DFT results

We ran HISS on the (110) surface of Sn2OFBr (space group Cmme) (5.1 Å film) and found that its calculated band gap is 3.76 eV.